| Crystal | Functional | Remark | Result |
|---|---|---|---|
| elementary step cyclo[CCCCHCH(O)CH]* + O* -> cyclo[CCCCCH(O)CH]* + OH* on the Mo(110) surface | harmonic transition-state theory on r2SCAN+rVV10//rev-vdW-DF2 | the same calculation in rev-vdW-DF2 missed its lab check on barriers | log10 of the forward rate constant in s⁻¹ at 200 °C, per site at unit coverages -4.3; log10 of the forward rate constant in s⁻¹ at 300 °C, per site at unit coverages -1.2; log10 of the forward rate constant in s⁻¹ at 400 °C, per site at unit coverages 0.9; common logarithm of the rate constant of the back reaction in s⁻¹ per site, at 300 °C and unit coverages 6.4 |
| the reaction HCHO* → CH2* + O* on Ir(211) | harmonic transition-state theory on rev-vdW-DF2 | this method missed its lab check on barriers | log10 k_fwd (s⁻¹) at 200 °C 3.4; log10 k_fwd (s⁻¹) at 300 °C 5.1; log10 k_fwd (s⁻¹) at 400 °C 6.4; common logarithm of the rate constant of the back reaction in s⁻¹ per site, at 300 °C and unit coverages -1.2; log10 of the reaction probability per incident gas molecule at 300 °C 0.0 |
| ligand dissociation Ru(CH₂C(CH)CH₂)(CO)₃* → Ru(CO)₃* + CH₂C(CH)CH₂* on the (0001) facet of Ru | harmonic transition-state theory on rev-vdW-DF2 | this method missed its lab check on barriers; a ligand is bound by another atom than usual; only an estimate, as no saddle converged | log10 k_fwd (s⁻¹) at 200 °C 7.8; log10 k_fwd (s⁻¹) at 300 °C 8.9; log10 k_fwd (s⁻¹) at 400 °C 9.6 |
| the reaction CH3CNH* → CH2CNH* + H* on Rh(111) | harmonic transition-state theory on r2SCAN+rVV10//rev-vdW-DF2 | the same calculation in rev-vdW-DF2 missed its lab check on barriers; the slab's lower magnetic state isn't used | log10 k_fwd (s⁻¹) at 200 °C 5.6; log10 k_fwd (s⁻¹) at 300 °C 6.8; log10 k_fwd (s⁻¹) at 400 °C 7.7; common logarithm of the rate constant of the back reaction in s⁻¹ per site, at 300 °C and unit coverages 6.9 |